## Mn2Fe3Al4 (P-3m1, No. 164), at 12 GPa
DFT-r2SCAN results
net moment: 1.33 μB/atom

## NaAlAs (C2/m, No. 12), on the lattice of NaInAs
DFT-PBEsol results
density of states within about 0.2 eV of the Fermi level: 0.070 states/eV per atom

## MgBePb2P4 (I-4)
PET-OMat-S (machine-learned potential) results
remark: without LO-TO splitting
top optical phonon: 533 cm-1

## Nb3Ru4In (R-3m, No. 166), -1.5% biaxial strain in the (0001) plane
HSE12s results
volume: 15.3 Å³/atom

## Pb2SnZnTe4 (P4/mmm, No. 123), at 6 GPa
DFT-r2SCAN results
density of states within about 0.2 eV of the Fermi level: 0.175 states/eV per atom

## C48H20I4 (P-1, No. 2)
HSE06+D3(BJ) results
remark: doubtful
hole mass (harmonic mean over directions): 4.110 m_e

## Pb2SnHgS4 (P2/m, No. 10)
DFT-r2SCAN results
density of states within about 0.2 eV of the Fermi level: 0.089 states/eV per atom

## Ta5V3 (P4/mmm)
DFT-PBEsol results
density of states within about 0.2 eV of the Fermi level: 1.577 states/eV per atom